| crystal | space group | case | theory | remark | result |
|---|---|---|---|---|---|
| scheelite-type gadolinium vanadate | - | - | DFT-PBEsol | - | magnetic moment per atom 1.17 μ_B/atom |
| PbCd2SeTe2 | Cm | (0 1 0) face, film thickness 4.5 Å | DFT-HSE06 | - | theoretical band gap Eg 2.57 eV |
| Rh6CoPt2 | - | (100)-oriented film, ~11 Å thick, indexed on the ordered crystal's axes, outermost Rh replaced by Ru | DFT-r2SCAN | - | theoretical band gap Eg 0.00 eV |
| HfTi4NbN6 | P4mm | neutral Nb-on-Ti antisite (site 1 of 4), 48-atom cell, from the pure elements | DFT-HSE06 | doubtful: it includes the strain energy of another functional's geometry | E_form 1.26 eV |
| Fe5Ir | P4/mmm | (1 0 1) face, film thickness 10.7 Å | DFT-PBEsol | - | magnetic moment per atom 2.12 μ_B/atom |
| B20 nickel monosilicide | P2_13 | C_{Si}, sublattice concentration 1/16 | DFT (LDA) | doubtful: it includes the strain energy of another functional's geometry | substitutional energy 3.94 eV |
| BaSrCu2S2F2 | P4mm | v_{F} (q = 0), cell size N_atoms = 32 | RS-DDH | doubtful | cell spin magnetic moment 1 μB |
| TaMoS3Se | P3m1 | - | DFT-HSE06 | - | average DOS within approximately ±0.4 eV of the Fermi level 0.294 states/eV per atom |
| RuCoCu2Al6 | P3m1 | Al_{Ru} (q = 0), 40-site supercell, all Δμ = 0 relative to the elemental phases | PET-OMat-S (machine-learned potential) | - | E_form 1.75 eV |
| MgNi4P2 | R-3m | (11-20) face, film thickness 3.8 Å | r²SCAN+rVV10 | - | surface energy 1.69 J m⁻² |
| Ti2FeIr | Fm-3m | (1 1 0) face, film thickness 6.4 Å | r²SCAN+SOC | doubtful | WF 4.44 eV |
| Al2SSe2 | Imm2 | (1 1 0) face, film thickness 10.8 Å | rMS-RPBEl | - | CBM depth below vacuum 3.73 eV |
| PdCuBr6 | C2/m | sheet, 2 layers | r²SCAN+D3(BJ) | - | magnetic moment per atom 0.12 μ_B/atom |
| TiMn2S6 | - | v_{S} (q = 0) (next to 3 Mn) in a sheet, cell size N_atoms = 27 | HISS | - | theoretical largest Eg near the Fermi energy 0.314 eV; cell spin magnetic moment 20 μB; max. atomic spin moment ms 3.866 μB |
| Zr2CoGe2 | C2/m | (0 1 0) face, film thickness 5.9 Å | DFT-r2SCAN | - | surface energy 2.22 J m⁻² |
| Pd8AuSn2 | Immm | - | DFT-HSE06 | - | average DOS within approximately ±0.4 eV of the Fermi level 0.285 states/eV per atom |
| BaGdO2 | R-3m | - | PBEsol+SOC | - | magnetic moment per atom 1.70 μ_B/atom |
| Ga4AlP5 | R3m | (11-20) face, film thickness 7.7 Å | DFT-PBEsol | - | ionization energy 5.44 eV |
| Li6Ac2As3P | Cm | - | DFT-r2SCAN | - | ΔEf -1.15 eV atom⁻¹ |
| BaScO3 | Pm-3m | Hf_{Sc}, sublattice concentration 1/8 | DFT (LDA) | - | average DOS within approximately ±0.4 eV of the Fermi level 0.923 states/eV per atom |
| zinc-blende InSb | F-43m | Al substituting for In, 1 in 16 | vdW-DF-C09 | - | substitutional energy -0.13 eV |
| monoclinic ZrO2 | P21/c | W substituting for Zr, 1 in 8 | DD-PBE0 | doubtful: differences from other cells or methods may come from unequal k-meshes, smearings or other settings | max. atomic spin moment ms 1.074 μB |
| ScCo2Sn | Fm-3m | - | PBEsol+DMFT | - | maximum dynamically screened moment of a d shell in the paramagnetic state 0.467 μB; highest instantaneous on-site magnetic moment of the d electrons 1.421 μB |
| SnGe2 | Pmm2 | v_{Ge} (q = 0) (site 8 of 8), cell size N_atoms = 24 | DFT-PBEsol | - | average DOS within approximately ±0.4 eV of the Fermi level 0.269 states/eV per atom |